{"compound": "cubic LaPd2Sb", "space_group": "#225", "method": "DFT (PBEsol)", "formation energy [eV per atom]": -0.79}
{"compound": "monoclinic CuCdF5", "space_group": "#12", "method": "MS1", "remark": "doubtful: it includes the strain energy of another functional's geometry", "formation energy [eV per atom]": -1.72}
{"compound": "trigonal PtTa2S2Se4", "space_group": "#156", "method": "DFT-LDA", "remark": "doubtful: it includes the strain energy of another functional's geometry", "formation energy [eV per atom]": -0.53}
{"compound": "tetragonal Ti4MoIr3", "space_group": "#139", "method": "RPA@r2SCAN", "remark": "doubtful: it includes the strain energy of another functional's geometry", "formation energy [eV per atom]": -0.81}
{"compound": "orthorhombic InCrFBrCl", "space_group": "#25", "system": "spins ferromagnetic", "method": "DFT (PBEsol)", "formation energy [eV per atom]": -1.19}
{"compound": "Hf5SSe9", "space_group": "P3m1", "method": "rVV10", "formation energy [eV per atom]": -1.32}
{"compound": "tetragonal Co2MnPd", "space_group": "#129", "method": "DFT (PBEsol)", "formation energy [eV per atom]": 0.08}
{"compound": "orthorhombic LaGaPBi", "space_group": "#20", "method": "r2SCAN meta-GGA", "formation energy [eV per atom]": -0.78}